Computed values

r2SCAN gives Y2Ag2Se3S [Cm, no. 8] (6 GPa) an a-axis length of 13.84 Å, a lattice parameter b of 4.078 Å, a c-axis lattice parameter of 6.822 Å, a crystallographic density Dx of 6.081 g/cm3, a ⟨dNN⟩ of 2.589 Å and a shortest bond length from Y to its first coordination sphere of 2.698 Å.

HSE06 gives magnesium indium selenide [I-42m, no. 121] (under biaxial strain of +0.8% in the (110) plane) an a-axis length of 5.835 Å, a c-axis lattice parameter of 12.04 Å, a crystallographic density Dx of 4.618 g/cm3, a ⟨dNN⟩ of 2.598 Å, a shortest bond length from Mg to its first coordination sphere of 2.594 Å and a longest Mg bond length in the first coordination shell of 2.596 Å.

PBEsol gives ScAgO2 [P63/mmc, no. 194] (under biaxial strain of -1% in the (0001) plane) an a-axis length of 3.157 Å, a c-axis lattice parameter of 12.36 Å, a crystallographic density Dx of 5.753 g/cm3, a ⟨dNN⟩ of 2.067 Å, a shortest bond length from O to its first coordination sphere of 2.058 Å and a longest O bond length in the first coordination shell of 2.094 Å.

HSE06 predicts that YBS3 [C2/m, no. 12] has an a-axis length of 10.73 Å, a lattice parameter b of 8.047 Å, a c-axis lattice parameter of 4.191 Å, a crystallographic density Dx of 3.600 g/cm3, a ⟨dNN⟩ of 2.085 Å and a cell angle beta (conventional cell) of 92.82 deg.